Relaxed structures from a DFT study of Si(OEt)4 adsorbed on bare wurtzite ZnO(10-10)

They can include metastable forms and reference structures, such as a clean host or a free molecule. Learned potentials proposed many of the starting structures, and made any amorphous part.

A slab (C8H20O92SiZn88), relaxed in r2SCAN+rVV10 with the first 88 atoms held:
209
Lattice="14.2002 0 0 -4.99 12.9838 0 0 0 33" pbc="T T F"
O 3.46 1.016 5
O 9.461 2.196 5
O 1.262 3.377 5
O 7.263 4.557 5
O -0.936 5.737 5
O 5.065 6.918 5
O 11.066 8.098 5
O 2.867 9.278 5
O 8.868 10.459 5
O 0.668 11.639 5
O 6.67 12.819 5
Zn 12.986 1.065 5.344
Zn 4.787 2.246 5.344
Zn 10.788 3.426 5.344
Zn 2.588 4.606 5.344
Zn 8.589 5.787 5.344
Zn 0.39 6.967 5.344
Zn 6.391 8.148 5.344
Zn -1.808 9.328 5.344
Zn 4.193 10.508 5.344
Zn -4.006 11.688 5.344
Zn 1.995 12.869 5.344
Zn 10.117 0.603 5.815
Zn 1.917 1.783 5.815
Zn 7.918 2.964 5.815
Zn -0.281 4.144 5.815
Zn 5.72 5.324 5.815
Zn -2.479 6.505 5.815
Zn 3.522 7.685 5.815
Zn 9.523 8.865 5.815
Zn 1.324 10.046 5.815
Zn 7.325 11.226 5.815
Zn -0.875 12.406 5.815
O 0.483 0.443 5.964
O 6.484 1.623 5.964
O 12.485 2.803 5.964
O 4.286 3.984 5.964
O 10.287 5.164 5.964
O 2.088 6.344 5.964
O 8.089 7.525 5.964
O -0.11 8.705 5.964
O 5.891 9.885 5.964
O -2.308 11.066 5.964
O 3.693 12.246 5.964
O 10.58 1.04 7.765
O 2.381 2.22 7.765
O 8.382 3.401 7.765
O 0.182 4.581 7.765
O 6.184 5.761 7.765
O -2.016 6.942 7.765
O 3.985 8.122 7.765
O 9.986 9.303 7.765
O 1.787 10.483 7.765
O 7.788 11.663 7.765
O -0.411 12.844 7.765
Zn 0.013 0.011 7.878
Zn 6.014 1.191 7.878
Zn 12.015 2.372 7.878
Zn 3.816 3.552 7.878
Zn 9.817 4.732 7.878
Zn 1.617 5.912 7.878
Zn 7.619 7.093 7.878
Zn -0.581 8.273 7.878
Zn 5.42 9.454 7.878
Zn -2.779 10.634 7.878
Zn 3.222 11.814 7.878
Zn 3.03 0.621 8.675
Zn 9.03 1.801 8.675
Zn 0.831 2.982 8.675
Zn 6.832 4.162 8.675
Zn -1.367 5.343 8.675
Zn 4.634 6.523 8.675
Zn 10.635 7.703 8.675
Zn 2.436 8.883 8.675
Zn 8.437 10.064 8.675
Zn 0.238 11.244 8.675
Zn 6.239 12.425 8.675
O 7.588 0.453 8.758
O -0.611 1.634 8.758
O 5.39 2.814 8.758
O 11.391 3.994 8.758
O 3.191 5.175 8.758
O 9.192 6.355 8.758
O 0.993 7.535 8.758
O 6.994 8.716 8.758
O -1.205 9.896 8.758
O 4.796 11.076 8.758
O -3.403 12.257 8.758
O 7.285 4.577 10.548
O -3.1 8.134 10.549
Zn 7.138 0.019 10.642
O 3.479 1.045 10.559
Zn 13.129 1.213 10.644
O 9.48 2.228 10.558
Zn 4.927 2.389 10.638
O 1.277 3.411 10.563
Zn 10.922 3.571 10.64
Zn 2.732 4.751 10.643
O -0.93 5.774 10.57
Zn 8.727 5.904 10.618
O 5.1 6.927 10.565
Zn 0.531 7.106 10.64
Zn 6.529 8.283 10.63
O 2.899 9.296 10.564
Zn -1.658 9.479 10.638
O 8.896 10.498 10.556
Zn 4.342 10.648 10.64
O 0.7 11.656 10.561
Zn -3.863 11.848 10.641
O 6.697 12.846 10.567
Zn 10.111 0.612 11.446
Zn -0.295 4.152 11.444
Zn 3.53 7.671 11.445
Zn 9.532 8.873 11.432
Zn 1.323 10.034 11.442
Zn -0.857 12.424 11.444
O 6.464 1.607 11.539
Zn 1.92 1.8 11.451
Zn 7.883 2.954 11.453
O 4.27 3.98 11.55
Zn 5.721 5.289 11.468
Zn -2.495 6.532 11.469
O 8.108 7.521 11.521
O 5.896 9.886 11.545
O -2.3 11.089 11.538
Zn 7.329 11.225 11.457
O 0.483 0.462 11.563
O 12.474 2.815 11.557
O 10.278 5.185 11.563
O 2.081 6.352 11.554
O -0.119 8.705 11.558
O 3.699 12.245 11.556
O 8.386 3.385 13.308
O 6.206 5.752 13.336
O 9.975 9.303 13.311
O 10.584 1.04 13.365
O 2.414 2.24 13.363
O 0.182 4.59 13.359
Zn 9.83 4.665 13.438
O -2.067 6.946 13.384
Zn 7.569 7.136 13.376
O 3.988 8.107 13.364
O 1.773 10.463 13.361
O 7.787 11.665 13.376
O -0.397 12.855 13.363
Zn 0.008 0.029 13.508
Zn 6.029 1.249 13.503
Zn 12.024 2.377 13.505
Zn 3.892 3.567 13.518
Zn 1.641 5.912 13.503
Zn -0.586 8.268 13.495
Zn 5.42 9.457 13.483
Zn -2.788 10.65 13.454
Zn 3.214 11.806 13.5
Zn 2.885 0.487 13.96
Zn 8.877 1.673 13.982
Zn 0.712 2.855 13.969
Zn -1.502 5.223 13.995
Zn 4.528 6.373 14
Zn 2.285 8.722 13.97
Zn 8.327 9.948 14.05
Zn 0.07 11.101 13.962
Zn 6.075 12.279 13.969
Zn 10.614 7.74 14.235
O 7.556 0.417 14.302
O -0.624 1.634 14.33
O 5.448 2.854 14.326
O 11.367 3.984 14.317
Zn 6.832 4.133 14.301
O 3.18 5.153 14.327
O 0.949 7.498 14.322
O 6.981 8.695 14.273
O -1.263 9.864 14.311
O 4.761 11.037 14.326
O -3.429 12.236 14.313
O 9.104 6.285 14.38
O 7.795 4.814 15.905
H 9.863 10.472 15.877
H 5.967 6.631 15.975
H 7.753 2.038 16.147
Si 8.899 6.237 16.066
O 10.018 7.703 16.072
H 11.841 5.974 16.357
H 8.33 9.707 16.496
H 5.888 9.034 16.553
H 9.296 2.806 16.681
C 9.373 9.96 16.717
H 11.914 3.54 16.827
O 7.771 7.165 16.838
C 8.24 2.648 16.917
O 9.959 5.315 16.927
C 6.374 6.979 16.942
C 7.549 3.987 17.06
C 10.119 8.692 17.093
H 6.466 3.85 17.151
C 11.317 5.557 17.234
C 5.717 8.284 17.327
H -3.02 8.907 17.255
H 4.64 8.142 17.447
H 9.375 10.677 17.542
C 11.966 4.256 17.649
H 6.146 6.197 17.675
H 8.176 2.078 17.846
H -1.186 4.421 17.909
H 7.909 4.51 17.948
H 11.399 6.309 18.028
H 9.702 8.276 18.014
H 6.12 8.649 18.274
H 11.458 3.837 18.518

A slab (C8H20O92SiZn88), relaxed in r2SCAN+rVV10 with the first 88 atoms held:
209
Lattice="14.2002 0 0 -4.99 12.9838 0 0 0 33" pbc="T T F"
O 3.46 1.016 5
O 9.461 2.196 5
O 1.262 3.377 5
O 7.263 4.557 5
O -0.936 5.737 5
O 5.065 6.918 5
O 11.066 8.098 5
O 2.867 9.278 5
O 8.868 10.459 5
O 0.668 11.639 5
O 6.67 12.819 5
Zn 12.986 1.065 5.344
Zn 4.787 2.246 5.344
Zn 10.788 3.426 5.344
Zn 2.588 4.606 5.344
Zn 8.589 5.787 5.344
Zn 0.39 6.967 5.344
Zn 6.391 8.148 5.344
Zn -1.808 9.328 5.344
Zn 4.193 10.508 5.344
Zn -4.006 11.688 5.344
Zn 1.995 12.869 5.344
Zn 10.117 0.603 5.815
Zn 1.917 1.783 5.815
Zn 7.918 2.964 5.815
Zn -0.281 4.144 5.815
Zn 5.72 5.324 5.815
Zn -2.479 6.505 5.815
Zn 3.522 7.685 5.815
Zn 9.523 8.865 5.815
Zn 1.324 10.046 5.815
Zn 7.325 11.226 5.815
Zn -0.875 12.406 5.815
O 0.483 0.443 5.964
O 6.484 1.623 5.964
O 12.485 2.803 5.964
O 4.286 3.984 5.964
O 10.287 5.164 5.964
O 2.088 6.344 5.964
O 8.089 7.525 5.964
O -0.11 8.705 5.964
O 5.891 9.885 5.964
O -2.308 11.066 5.964
O 3.693 12.246 5.964
O 10.58 1.04 7.765
O 2.381 2.22 7.765
O 8.382 3.401 7.765
O 0.182 4.581 7.765
O 6.184 5.761 7.765
O -2.016 6.942 7.765
O 3.985 8.122 7.765
O 9.986 9.303 7.765
O 1.787 10.483 7.765
O 7.788 11.663 7.765
O -0.411 12.844 7.765
Zn 0.013 0.011 7.878
Zn 6.014 1.191 7.878
Zn 12.015 2.372 7.878
Zn 3.816 3.552 7.878
Zn 9.817 4.732 7.878
Zn 1.617 5.912 7.878
Zn 7.619 7.093 7.878
Zn -0.581 8.273 7.878
Zn 5.42 9.454 7.878
Zn -2.779 10.634 7.878
Zn 3.222 11.814 7.878
Zn 3.03 0.621 8.675
Zn 9.03 1.801 8.675
Zn 0.831 2.982 8.675
Zn 6.832 4.162 8.675
Zn -1.367 5.343 8.675
Zn 4.634 6.523 8.675
Zn 10.635 7.703 8.675
Zn 2.436 8.883 8.675
Zn 8.437 10.064 8.675
Zn 0.238 11.244 8.675
Zn 6.239 12.425 8.675
O 7.588 0.453 8.758
O -0.611 1.634 8.758
O 5.39 2.814 8.758
O 11.391 3.994 8.758
O 3.191 5.175 8.758
O 9.192 6.355 8.758
O 0.993 7.535 8.758
O 6.994 8.716 8.758
O -1.205 9.896 8.758
O 4.796 11.076 8.758
O -3.403 12.257 8.758
O -3.114 8.12 10.548
O 0.698 11.683 10.549
Zn 7.133 0.04 10.639
O 3.496 1.034 10.572
Zn 13.144 1.208 10.646
O 9.489 2.223 10.56
Zn 4.935 2.393 10.644
O 1.285 3.405 10.566
Zn 10.94 3.567 10.644
O 7.282 4.576 10.561
Zn 2.736 4.75 10.64
O -0.929 5.771 10.565
Zn 8.732 5.92 10.637
O 5.076 6.948 10.565
Zn 0.523 7.102 10.63
Zn 6.526 8.29 10.64
O 2.892 9.31 10.554
Zn -1.691 9.465 10.619
O 8.904 10.478 10.556
Zn 4.34 10.65 10.637
Zn -3.857 11.823 10.64
O 6.709 12.844 10.562
Zn 10.13 0.608 11.438
Zn 1.92 1.783 11.442
Zn -0.291 4.155 11.447
Zn 5.721 5.335 11.447
Zn 1.32 10.063 11.432
Zn 7.337 11.218 11.443
Zn 7.929 2.973 11.456
O 2.076 6.351 11.541
Zn 11.679 6.505 11.468
O 8.067 7.514 11.536
Zn 3.504 7.695 11.455
O -0.122 8.732 11.52
Zn 9.51 8.832 11.451
O 5.889 9.898 11.55
O 3.7 12.261 11.538
Zn -0.857 12.398 11.469
O 0.493 0.44 11.561
O 6.486 1.634 11.564
O 12.488 2.804 11.559
O 4.285 3.994 11.559
O 10.269 5.152 11.553
O -2.295 11.064 11.568
O -2.019 6.957 13.332
O 9.973 9.299 13.308
O 1.778 10.475 13.311
O 10.572 1.039 13.361
O 2.382 2.223 13.364
O 8.402 3.41 13.373
O 0.186 4.59 13.362
O 6.215 5.764 13.359
O 3.975 8.127 13.365
Zn -0.544 8.22 13.376
Zn -2.851 10.652 13.442
O 7.79 11.654 13.364
O -0.415 12.794 13.388
Zn 0.015 0.01 13.508
Zn 6.001 1.189 13.494
Zn 12.01 2.387 13.511
Zn 3.817 3.571 13.506
Zn 9.835 4.792 13.523
Zn 1.638 5.921 13.485
Zn 7.687 7.1 13.499
Zn 5.424 9.457 13.49
Zn 3.225 11.811 13.455
Zn 2.891 0.492 13.985
Zn 8.863 1.653 13.967
Zn 0.672 2.847 13.964
Zn 6.687 4.016 13.965
Zn -1.51 5.242 13.998
Zn 4.52 6.399 13.967
Zn 8.302 9.908 13.986
Zn 6.089 12.279 13.963
Zn 2.308 8.788 14.054
Zn 0.26 11.215 14.233
O 7.543 0.404 14.316
O 13.559 1.605 14.322
O 5.359 2.784 14.319
O 11.377 3.986 14.326
O 3.181 5.174 14.324
O 9.24 6.401 14.326
O 0.97 7.526 14.272
Zn 10.612 7.692 14.298
O 6.955 8.678 14.304
O 4.756 11.052 14.314
O -3.419 12.232 14.33
O -1.289 9.809 14.383
O -2.847 8.601 15.903
H 2.949 10.268 15.875
H -1.161 6.648 15.953
Si -1.348 9.604 16.07
O 0.195 10.611 16.07
H 8.582 8.79 16.152
H 1.228 6.391 16.542
H 2.077 8.788 16.484
C 2.402 9.81 16.711
H 9.477 10.255 16.705
O -0.499 8.404 16.826
H -1.034 12.422 16.824
C -0.788 7.024 16.923
C 9.233 9.213 16.927
H -2.79 12.635 16.946
O -2.187 10.702 16.957
H 10.281 7.34 17.129
C 10.509 8.409 17.055
C 1.187 10.638 17.092
C 0.464 6.271 17.311
H 1.474 11.68 17.265
C -1.941 12.048 17.314
H 0.241 5.207 17.422
H 3.116 9.755 17.537
H -1.587 6.851 17.652
H -3.14 8.709 17.948
H 8.661 9.182 17.858
H 0.744 10.241 18.008
H 0.853 6.64 18.262
C -1.814 12.184 18.817
H 3.312 0.247 19.095
H -0.959 11.615 19.188
H -2.713 11.81 19.309

A slab (C8H20O92SiZn88), relaxed in r2SCAN+rVV10 with the first 88 atoms held:
209
Lattice="14.2002 0 0 -4.99 12.9838 0 0 0 33" pbc="T T F"
O 3.46 1.016 5
O 9.461 2.196 5
O 1.262 3.377 5
O 7.263 4.557 5
O -0.936 5.737 5
O 5.065 6.918 5
O 11.066 8.098 5
O 2.867 9.278 5
O 8.868 10.459 5
O 0.668 11.639 5
O 6.67 12.819 5
Zn 12.986 1.065 5.344
Zn 4.787 2.246 5.344
Zn 10.788 3.426 5.344
Zn 2.588 4.606 5.344
Zn 8.589 5.787 5.344
Zn 0.39 6.967 5.344
Zn 6.391 8.148 5.344
Zn -1.808 9.328 5.344
Zn 4.193 10.508 5.344
Zn -4.006 11.688 5.344
Zn 1.995 12.869 5.344
Zn 10.117 0.603 5.815
Zn 1.917 1.783 5.815
Zn 7.918 2.964 5.815
Zn -0.281 4.144 5.815
Zn 5.72 5.324 5.815
Zn -2.479 6.505 5.815
Zn 3.522 7.685 5.815
Zn 9.523 8.865 5.815
Zn 1.324 10.046 5.815
Zn 7.325 11.226 5.815
Zn -0.875 12.406 5.815
O 0.483 0.443 5.964
O 6.484 1.623 5.964
O 12.485 2.803 5.964
O 4.286 3.984 5.964
O 10.287 5.164 5.964
O 2.088 6.344 5.964
O 8.089 7.525 5.964
O -0.11 8.705 5.964
O 5.891 9.885 5.964
O -2.308 11.066 5.964
O 3.693 12.246 5.964
O 10.58 1.04 7.765
O 2.381 2.22 7.765
O 8.382 3.401 7.765
O 0.182 4.581 7.765
O 6.184 5.761 7.765
O -2.016 6.942 7.765
O 3.985 8.122 7.765
O 9.986 9.303 7.765
O 1.787 10.483 7.765
O 7.788 11.663 7.765
O -0.411 12.844 7.765
Zn 0.013 0.011 7.878
Zn 6.014 1.191 7.878
Zn 12.015 2.372 7.878
Zn 3.816 3.552 7.878
Zn 9.817 4.732 7.878
Zn 1.617 5.912 7.878
Zn 7.619 7.093 7.878
Zn -0.581 8.273 7.878
Zn 5.42 9.454 7.878
Zn -2.779 10.634 7.878
Zn 3.222 11.814 7.878
Zn 3.03 0.621 8.675
Zn 9.03 1.801 8.675
Zn 0.831 2.982 8.675
Zn 6.832 4.162 8.675
Zn -1.367 5.343 8.675
Zn 4.634 6.523 8.675
Zn 10.635 7.703 8.675
Zn 2.436 8.883 8.675
Zn 8.437 10.064 8.675
Zn 0.238 11.244 8.675
Zn 6.239 12.425 8.675
O 7.588 0.453 8.758
O -0.611 1.634 8.758
O 5.39 2.814 8.758
O 11.391 3.994 8.758
O 3.191 5.175 8.758
O 9.192 6.355 8.758
O 0.993 7.535 8.758
O 6.994 8.716 8.758
O -1.205 9.896 8.758
O 4.796 11.076 8.758
O -3.403 12.257 8.758
Zn 7.116 0.025 10.637
O 3.485 1.047 10.552
Zn 13.128 1.21 10.639
O 9.485 2.228 10.556
Zn 4.917 2.393 10.638
O 1.295 3.398 10.553
Zn 10.928 3.576 10.636
O 7.293 4.593 10.558
Zn 2.733 4.739 10.641
O -0.898 5.747 10.566
Zn 8.741 5.937 10.645
O 5.094 6.956 10.557
Zn 0.538 7.1 10.642
O -3.098 8.119 10.56
Zn 6.542 8.299 10.644
O 2.89 9.314 10.559
Zn -1.653 9.47 10.643
O 8.894 10.48 10.558
Zn 4.337 10.659 10.644
O 0.672 11.676 10.571
Zn -3.855 11.823 10.636
O 6.687 12.848 10.56
Zn 10.104 0.604 11.436
Zn 7.915 2.969 11.432
Zn 5.717 5.331 11.43
Zn -2.47 6.495 11.436
Zn 3.519 7.692 11.433
Zn 9.533 8.867 11.44
Zn 1.313 10.053 11.434
Zn 7.324 11.228 11.435
O 0.476 0.436 11.526
O 6.479 1.636 11.544
Zn 1.909 1.774 11.462
O 12.473 2.812 11.536
Zn -0.265 4.118 11.464
Zn -0.905 12.428 11.476
O 4.29 3.997 11.562
O 10.286 5.172 11.562
O 2.095 6.348 11.556
O 8.092 7.537 11.556
O -0.106 8.702 11.558
O 5.885 9.896 11.556
O -2.311 11.062 11.553
O 3.676 12.256 11.559
O 10.556 1.048 13.35
O 2.383 2.206 13.323
O 8.387 3.397 13.349
O 6.187 5.776 13.344
O 7.795 11.661 13.343
O 0.195 4.54 13.369
O -2.009 6.927 13.355
O 3.985 8.13 13.351
O 10 9.299 13.355
O 1.786 10.476 13.355
O -0.447 12.856 13.383
Zn 0.042 0.021 13.464
Zn 5.991 1.2 13.46
Zn 12.014 2.382 13.469
Zn 3.802 3.535 13.502
Zn 9.83 4.731 13.511
Zn 1.62 5.887 13.484
Zn 7.627 7.11 13.503
Zn -0.577 8.272 13.504
Zn 5.424 9.473 13.506
Zn -2.769 10.662 13.5
Zn 3.219 11.822 13.508
Zn 6.689 4.036 13.943
Zn 4.481 6.384 13.946
Zn 8.852 1.646 13.963
Zn -1.496 5.186 13.96
Zn 10.491 7.555 13.959
Zn 2.272 8.728 13.954
Zn 8.3 9.928 13.959
Zn 0.086 11.118 13.951
Zn 6.108 12.302 13.959
Zn 0.748 2.829 14.139
Zn 2.896 0.55 14.2
O 7.518 0.426 14.333
O 13.535 1.592 14.265
O 5.376 2.804 14.322
O 11.372 3.966 14.342
O 3.172 5.148 14.338
O 9.164 6.327 14.325
O 0.965 7.483 14.325
O 6.969 8.703 14.325
O -1.227 9.869 14.321
O 4.775 11.074 14.322
O -3.442 12.229 14.335
H 5.278 0.961 15.934
H 0.437 5.495 15.951
O 3.268 1.318 16.128
O 1.191 2.92 16.196
H -0.834 3.281 16.249
H -1.033 11.722 16.179
H 13.478 0.716 16.453
C 4.513 0.775 16.687
H 3.338 4.576 16.669
C 0.038 3.557 16.848
H -3.628 12.422 16.796
C 0.236 5.049 16.929
C -0.628 12.296 17.02
H 8.122 12.089 17.086
Si 2.236 2.086 17.171
H 4.786 3.717 17.189
C 13.578 0.065 17.327
H -0.666 5.51 17.338
H 0.35 11.884 17.279
C 3.847 4.156 17.544
H 4.767 1.36 17.573
H 1.073 5.303 17.581
C -4.158 12.816 17.67
H -0.085 3.114 17.839
H -1.298 12.144 17.868
O 1.47 1.047 18.129
O 3.043 3.103 18.127
H 13.04 0.497 18.173
H 4.731 6 18.179
H -4.056 12.105 18.492
C 4.102 5.209 18.592
H 3.166 5.656 18.93
H 4.61 4.78 19.457

The free adsorbate (C8H20O4Si), relaxed in r2SCAN+rVV10:
33
C8H20O4Si
Si 0.067 0.094 0.091
C -3.019 2 0.131
C -2.559 0.584 0.402
O -1.236 0.568 0.938
H -2.408 2.462 -0.645
H -2.947 2.603 1.036
H -4.059 2 -0.203
H -2.606 -0.012 -0.518
H -3.209 0.106 1.14
C -0.642 -3.587 -1.1
C -0.802 -2.415 -0.161
O -0.248 -1.251 -0.774
H -1.076 -4.487 -0.662
H -1.142 -3.384 -2.048
H 0.413 -3.773 -1.305
H -1.862 -2.242 0.06
H -0.298 -2.613 0.793
C 0.412 3.519 -0.529
C 1.315 2.328 -0.769
O 0.569 1.145 -1.044
H -0.239 3.683 -1.389
H -0.21 3.362 0.353
H 1.011 4.418 -0.374
H 1.955 2.501 -1.638
H 1.967 2.17 0.098
C 2.741 -1.982 1.074
C 2.541 -0.489 0.93
O 1.198 -0.118 1.241
H 2.137 -2.524 0.345
H 3.789 -2.242 0.911
H 2.456 -2.308 2.075
H 3.188 0.053 1.625
H 2.802 -0.168 -0.086
